Calculated properties

Calculations on solute F at the asymmetric Σ75 (3 -4 0)/(2 -11 10) interface between two CsCl-type RuAl grains misoriented by 52.2° (lowest arrangement found, 3.0 solute atoms per nm²) with PBEsol (remark: not checked against measurements; the solute changed the boundary's structure; counted from an added atom in the bulk, though it's lower there on a host's site) yield a segregation energy from an interstitial site in bulk RuAl (negative if bound) (mean per solute atom) of -3.69 eV.
With optB88-vdW//rev-vdW-DF2, we obtain for the reaction Co(CH$_2$CHCH$_2$)(CO)$_3$* + H* → Co(CO)$_3$* + CH$_3$CHCH$_2$* on the Co(0001) surface (remark: the same calculation in rev-vdW-DF2 missed its lab check; a ligand is bound by another atom than usual) an activation barrier from the separately adsorbed reactants of 1.18 eV.
Calculations on a surface In atom (bonded to 3 P, and to N of the adsorbate; 0.5 Å below the adsorbate-free surface's top heavy atom) beside intact adsorbed NH3 on bare InP(110) (coverage 0.68 per nm²) with HSE06 ΔSCF on r2SCAN+rVV10 geometries (remark: its lab check passed, but had no case like this; its calibration, in a metal, may not carry over) yield a core-level In 3d5/2 binding energy (from the vacuum level of the adsorbate-free surface, calibrated to one measured line) of 449.22 eV.
With rev-vdW-DF2, we obtain for the reaction ZrBr4* + SiCl3* → ZrBr3* + SiBrCl3* on Si-terminated ZrSi2(021) (axes c < a < b) (remark: this method missed its lab check; close to its periodic image, so may depend on the cell's size; only an estimate, as no saddle converged; further bonds break past the saddle) an activation barrier from the separately adsorbed reactants of 1.34 eV.
With r2SCAN, we obtain for TiAl (space group P4/mmm) (L10 structure, in shear on (111) along [11-2], other stresses relaxed) (remark: this method missed its lab check; run without spin, though a magnetic state lies lower at the highest stress; in r2SCAN an instability sets in before the peak) an ideal shear strength (first peak of the true stress) of 5.85 GPa and a ratio of the ideal strength to the shear modulus of 0.100.
With r2SCAN+rVV10, we obtain for a neutral In atom on Si's site in H-terminated Si(001)-(2×1) slab with both in-plane lattice constants changed by −3.0% (2.22 nm² cell) a Hirshfeld charge of the In atom (in the top atomic layer) of 0.19 e, a Hirshfeld charge of the In atom (in the second atomic layer) of 0.10 e, a Hirshfeld charge of the In atom (in the third atomic layer (between the dimer rows)) of 0.11 e, a Hirshfeld charge of the In atom (in the third atomic layer (under a dimer row)) of 0.10 e, a Hirshfeld charge of the In atom (in the fourth atomic layer (between the dimer rows)) of 0.10 e and a Hirshfeld charge of the In atom (in the fourth atomic layer (under a dimer row)) of 0.09 e.
Calculations on the aqueous cleavage of the Mo-O bond of MoO2(OH)-OMoO2OH (a cluster model of MoO3) by HO2⁻ (keeping its O-O bond) (3 further explicit waters, etchant at 1 mol/L, a path on which the metal first binds the new group) with r2SCAN-D4/SMD//B3LYP-D4 (remark: this method missed its lab check; the change with temperature is unreliable; the metal has fewer neighbors than in many solids, so may react far more easily than its film; the metal may hold too few waters; ωB97M-V's barriers on metals are below measured ones; forms with a further bridge, which can be much lower, were left out) yield a log10 of the Eyring rate per bond in s⁻¹ (80 °C, 1 mol/L of etchant) of 3.6.
Calculations on gaseous Mn(iPr-amd) (name: (N,N'-diisopropylacetamidinato)manganese) with G0W0@ωB97X-D3(BJ)//ωB97X-D3(BJ) (remark: not checked against measurements) yield a binding energy of occupied level 31 (counted from the highest, with levels of like energy grouped) of 20.1 eV, a binding energy of occupied level 32 (counted from the highest, with levels of like energy grouped) of 22.3 eV, a binding energy of occupied level 33 (counted from the highest, with levels of like energy grouped) of 23.4 eV, a binding energy of occupied level 34 (counted from the highest, with levels of like energy grouped) of 23.4 eV, a binding energy of occupied level 35 (counted from the highest, with levels of like energy grouped) of 24.9 eV and a binding energy of occupied level 36 (counted from the highest, with levels of like energy grouped) of 26.7 eV.
With HSE06, we obtain for interstitial O next to interstitial O in HfO2 (space group Pca21) (charge +1, spin 1/2, about C1 symmetry, nucleus: O with 3 Hf at 2.07 to 2.16 Å, 2.63 Å from the atom with the most spin) (remark: this charge is never the stable one; the electron may be partly the host's own) a net p spin on the atom (in its PAW sphere) of 0.016 electrons.
Calculations on a rearranged form of bare C54-TiSi2(001), after adsorbing 11.5 I per nm² (1.57 nm² cell) with RPBE//r2SCAN+rVV10 (remark: a rebuilt layer, which a real surface needn't reach) yield a work function of 5.04 eV and a change in work function from the unmodified surface of 0.74 eV.
With ωB97X-D3(BJ), we obtain for gaseous P(iPr)3⁺ (doublet, cation of: triisopropylphosphine) a zero-point energy of 7.797 eV.
With optB88-vdW//rev-vdW-DF2, we obtain for bond scission in SiH$_3$CH$_3$* to give CH$_3$* and SiH$_3$* on Si-terminated NbSi$_2$(10-12) with a pre-existing Cl adlayer of 9.1 atoms per nm² (1.53 nm² cell) (remark: the same calculation in rev-vdW-DF2 missed its lab check on clean surfaces' barriers; the surface itself rearranges; an adsorbed state may be short-lived; the layer has a lower arrangement that the search missed; the layer rearranges into a lower form than its reference; the search may have missed a lower arrangement of the layer; may include a further rebuilding of the surface; only an estimate, as no saddle converged) an activation barrier from the adsorbed reactant of 1.69 eV.
Calculations on Ru (space group Fm-3m, #225) (in shear on (110) along [1-10], other stresses relaxed) with r2SCAN (remark: not checked against measurements; approximate; only a few wavevectors were tested) yield a true stress at the first instability (by a soft phonon) of 15.3 GPa and an engineering shear strain at the first instability of 11.1 %.
With HSE06, we obtain for a Si dangling bond (backed by two C and one O) near the interface of SiO2 on 3C-SiC(001) (0.8 Å into the 3C-SiC from interface 1) (remark: one site in one model; this method failed its lab check) a vertical level above valence band of 3C-SiC (charge +1 to 0) of 2.51 eV, a relaxation energy after the vertical transition (charge +1 to 0) of 0.77 eV, a vertical level above valence band of 3C-SiC (charge 0 to +1) of 0.79 eV, a relaxation energy after the vertical transition (charge 0 to +1) of 0.95 eV and a mass-weighted displacement ΔQ between the charge states (+1/0) of 3.0 amu^½ Å.
With r2SCAN, we obtain for an O atom (bonded to 4 In; to 3 In and 1 Ga without the defect; 3.67 Å from the defect) at an O vacancy (charge +2; the missing O was bonded to 2 In and 1 Ga; nearest metals In at 2.0 Å, In at 2.1 Å, Ga at 2.4 Å, In at 2.9 Å and Ga at 3.4 Å) in amorphous ternary oxide containing indium and gallium in a mole ratio of 2 to 1 (remark: such values missed their lab check; a learned potential made the glass; includes a lasting rearrangement of the glass) a quadrupole coupling C_Q of ¹⁷O of -3.11 MHz and a field-gradient asymmetry η of 0.71.
Calculations on a Ga atom (neighbours O at 1.89, 1.93, 2.02 and 2.05 Å; H at 1.56 Å; nearest metal Ga at 3.01 Å; 1.56 Å from the defect) at interstitial H (charge -1; as H on metal; nearest metals Ga at 1.6 Å, Zn at 2.7 Å, Ga at 3.1 Å, Ga at 3.2 Å and Zn at 3.3 Å) in amorphous multicomponent oxide with In, Ga and Zn cations in a mole ratio of 1:4:1 with LAK on r2SCAN geometries (remark: such values missed their lab check; a learned potential made the glass; usually not the lowest form at this charge) yield a quadrupole coupling C_Q of ⁷¹Ga of -31.5 MHz and a field-gradient asymmetry η of 0.15.
Calculations on diffusion of the pair of substitutional B and a vacancy on Si sites along the coincidence interface of tetragonal MoSi2(110) with N-terminated TiN(111) (matched at 4:9 surface cells, rotated by 0.1°, TiN strained by 0.9% and 0.6%) with RPBE (remark: the same calculation in r2SCAN missed its lab check; an idealized interface) yield a migration barrier (along [-111]) of 1.89 eV, a migration barrier (in the plane, perpendicular to [-111]) of 1.89 eV, a migration barrier in the easiest direction minus the bulk's of 1.33 eV and a migration barrier in the easiest direction minus the bulk's, plus the segregation energy of -0.76 eV.
Calculations on N on P's site next to a vacancy of P in zinc-blende GaP (space group F-43m) (charge +3, atom: N with 4 Ga at 1.95 to 2.11 Å, part of the defect) with r2SCAN ΔSCF (remark: such values missed their lab check; one k-point can split like atoms by about 0.3 eV) yield a core-level N 1s binding-energy shift (relative to N on P's site at charge 0) of 0.91 eV, an initial-state part of the N 1s shift (relative to N on P's site at charge 0) of 0.93 eV and a final-state (screening) part of the N 1s shift (relative to N on P's site at charge 0) of -0.02 eV.
With CCSD(T)//ωB97X-D3(BJ), we obtain for the gas-phase dissociation CoCp(PH3) → CoCp + PH3 (remark: not checked against measurements; some of this molecule's thresholds have a large triples correction) a bond dissociation energy at 0 K of 1.60 eV.
With transition-state theory on PBEsol with r2SCAN+rVV10's prefactor, we obtain for an isolated Mn adatom on Mo(211) (remark: the same calculation in r2SCAN+rVV10 missed its lab check on barriers; the prefactor is assumed, and may be tenfold off) a rate per path of exchange with a surface atom (25 °C) of 1e-11 s⁻¹, a rate per path of exchange with a surface atom (100 °C) of 5.3e-07 s⁻¹, a rate per path of exchange with a surface atom (250 °C) of 0.12 s⁻¹ and a rate per path of exchange with a surface atom (400 °C) of 120 s⁻¹.
Calculations on Mg_4 on 2D hexagonal BN (monolayer) (lowest heaped or upright form) with r2SCAN+rVV10 yield a shortest Mg-Mg distance within the cluster of 3.05 Å, a shortest distance to a surface N atom of 3.79 Å, a net Bader charge on the cluster of 0.13 e, a net Hirshfeld spin moment on the cluster of 0.0 μB and an adhesion energy against the free cluster frozen in this shape (positive if bound) of 0.39 eV.
With RPBE, we obtain for Cl grain-boundary diffusion in fcc Au along the Σ5 (210)[001] symmetric tilt boundary (remark: the same calculation in r2SCAN missed its lab check; may depend on the cell's width) an activation energy including any defect formation (along [1-20]) of 0.61 eV, an activation energy in the easiest direction minus the bulk's of -0.22 eV and an activation energy in the easiest direction minus the bulk's, plus the segregation energy of -0.75 eV.
Calculations on the (Ge$_\text{Si}$ + Va$_\text{C}$) complex in 4H-CSi (on the hexagonal site of Si and the quasi-cubic site of C, net spin 0 μB at charge 0 and 1 μB at charge -1, in a metastable form at charge -1) with DD-r2SCAN (remark: such values missed their lab check) yield a vertical emission energy if radiative (electron capture at charge 0) of 0.20 eV, a vertical photoionization energy (electron release from charge -1) of 1.33 eV, a vertical emission energy if radiative (hole capture at charge -1) of 2.18 eV and a vertical photoionization energy (hole release from charge 0) of 3.30 eV.
Calculations on gas-phase ligand exchange between HfH$_2$(CH$_3$O)$_2$ and AlH$_3$ to form HfH$_3$(CH$_3$O) and AlH$_2$(CH$_3$O) with PW6B95-D3(BJ)//ωB97X-D3(BJ) (remark: not checked against measurements) yield a reaction enthalpy at 298 K of 68.7 kJ/mol.